Calculated properties

Crystal, Symmetry, System, Functional, Remark, Result, observed
NbMoS2Se2, Cm, "two-dimensional crystal, 2-layer-thick film", HSEsol, doubtful, electron work function 5.84 eV, -
intermetallic SrMgIn3 (1 0 0), I-4m2, slab thickness = 7.0 Å, DFT-HSE06, doubtful, density of states N(E) averaged over approximately E_F ± 0.2 eV 0.549 states/eV per atom, -
intermetallic RuPdGa2 (1 1 0), P4/mmm, slab thickness = 4.3 Å, DFT-r2SCAN, -, electron work function 4.80 eV, -
rubidium gold zinc sulfide RbAuZnS2, C2/m, -, GW (G0W0 from r2SCAN), -, calculated largest E_g near the Fermi energy 3.008 eV; calculated HOMO-LUMO gap 3.008 eV, -
intermetallic PdCuZnAl (1 1 0), P4mm, slab thickness = 12.9 Å, DFT-r2SCAN, -, surface formation energy 1.28 J/m², -
calcium lanthanum gold germanide CaLaAuGe, F-43m, -, vdW-DF-cx, -, density of states N(E) averaged over approximately E_F ± 0.4 eV 0.335 states/eV per atom, -
PdSnSe4, C2/m, "sheet, 4 layers", HISS, -, conduction band minimum below the vacuum level 5.03 eV, -
strontium calcium bismuth sulfide Sr2Ca2Bi2S, Fmmm, -, DFT-HSE06, -, atomic volume 34.1 Å³/atom, -
rubidium sodium ruthenium fluoride Rb2NaRuF6, Fm-3m, "(1 1 0) surface plane, slab thickness = 12.0 Å", DFT-PBEsol, -, density of states N(E) averaged over approximately E_F ± 0.2 eV 0.694 states/eV per atom; near-E_F spin polarization -99.62 %; largest local spin magnetic moment μ_spin 0.755 μB, -
intermetallic YScAgZn (1 1 0), F-43m, slab thickness = 9.8 Å, DFT-r2SCAN, -, surface formation energy 1.17 J/m², -
W2Fe3Si, P63/mmc, "(10-10) surface, 4.1 Å film", DFT-PBEsol, -, surface formation energy 3.60 J/m², -
Hf2S3Te, -, "Sb substituting for Te in a sheet, substituted fraction x = 1/6", DFT-HSE06, -, electron work function 5.19 eV, -
Cu2ZnSnSeTe3 (0 1 0), Cm, slab thickness = 12.7 Å, DFT-r2SCAN, -, mean NN distance 2.530 Å; slab thickness d between the centres of the outermost atoms 11.47 Å; closest atom–atom distance 2.340 Å, -
lithium scandium ruthenium oxide LiSc2RuO6, P21/c, "Ti substituting for Sc, substituted fraction x = 1/8", DFT-HSE06, not the ground state, calculated HOMO-LUMO gap 1.249 eV; M_tot per cell 11 μB; largest local spin magnetic moment μ_spin 1.815 μB, -
intermetallic CoIrPd6Zn8, I4/mmm, -, MACE-MPA-0 (machine-learned potential), doubtful: it relaxed to a cell whose proportions differ from the given one's by over 8%, heat of formation -0.44 eV atom⁻¹, -
tin silicide SnSi2, Pm, "neutral Sn vacancy (site 1 of 4), 24 atoms per supercell", DFT-r2SCAN, -, calculated HOMO-LUMO gap 0.000 eV, -
yttrium copper oxide Y2Cu2O5, C2/m, "(1 0 0) surface plane, slab thickness = 11.5 Å", PBEsol+DMFT, -, maximum dynamically screened moment of a d shell in the paramagnetic state 0.500 μB; largest instantaneous d-shell magnetic moment 0.916 μB; effective mass enhancement 2.483, -
cesium thallium chloride Cs2TlCl5, I4mm, -, DFT-PBEsol, -, average electron effective mass 0.61 m0, -
intermetallic SrIn2Bi (0 0 1), Pmmn, slab thickness = 15.2 Å, DFT-r2SCAN, -, electron work function 3.35 eV, -
hafnium titanium nitride HfTi5N6, P4/mmm, -, r2SCAN+SOC, -, density of states N(E) averaged over approximately E_F ± 0.4 eV 0.406 states/eV per atom, -
rock-salt zirconium carbide, Fm-3m, "Ce substituting for Zr, substituted fraction x = 1/16", DFT-PBEsol, -, substitution energy 2.54 eV, -
platinum zinc antimonide Pt6ZnSb, Fm-3m, "neutral Zn vacancy, 32 atoms per supercell", DFT-PBEsol, -, density of states N(E) averaged over approximately E_F ± 0.4 eV 0.605 states/eV per atom, -
Sc2CF2, -, "neutral F vacancy in a sheet, 35 atoms per supercell", DFT-PBEsol, -, thickness excluding van der Waals radii 4.815 Å; mean outward relaxation of the nearest neighbours around the defect 0.127 Å; maximum host-atom displacement 0.128 Å, -
Cd3Hg2S3Se2 (1 0 0), C2, slab thickness = 18.8 Å, DFT (LDA), doubtful: it includes the strain energy of another functional's geometry, surface formation energy 0.72 J/m², -
CsMgInAs2, C2/m, "(010) surface, 6.6 Å film", PET-MAD-S 1.6 (machine-learned potential), -, surface formation energy 0.56 J/m², -
Y2PTe (11-20), R-3m, slab thickness = 4.1 Å, r2SCAN+SOC, doubtful, density of states N(E) averaged over approximately E_F ± 0.2 eV 0.831 states/eV per atom, -
Ba2InSbSe5, P21, "Al substituting for In, 25% Al", DFT-PBEsol, -, calculated largest E_g near the Fermi energy 0.747 eV; calculated HOMO-LUMO gap 0.747 eV, undoped Ba2InSbSe5 (orthorhombic): band gap 1.92 eV
intermetallic Ag6Cu5Al, Amm2, "neutral interstitial O atom, 36 atoms per supercell", DFT-PBEsol, -, density of states N(E) averaged over approximately E_F ± 0.4 eV 0.289 states/eV per atom, -
Al2Ge2O7, Fd-3m, -, TM, -, heat of formation -2.08 eV atom⁻¹, -
intermetallic Sr2Cu, I4/mcm, -, DFT-PBEsol, -, density of states N(E) averaged over approximately E_F ± 0.4 eV 0.828 states/eV per atom, -
scandium zirconium nitride ScZr2N3, -, "slab cut parallel to the (10-10) plane, thickness ≈ 11 Å, indexed as {211} in the underlying cubic cell, O substituted for the outermost N", DFT-r2SCAN, -, electron work function 3.66 eV, -
intermetallic Y2NiIn, -, "slab cut parallel to the (110) plane, thickness t ≈ 7 Å (ordered-cell indices), Al substitution at the outermost In sites", DFT-r2SCAN, -, density of states N(E) averaged over approximately E_F ± 0.2 eV 0.800 states/eV per atom, -